{"formula": "monoclinic Ta3SbO10", "sg": "Pm", "xc": "DFT-PBEsol", "ΔEf [eV atom⁻¹]": -2.4}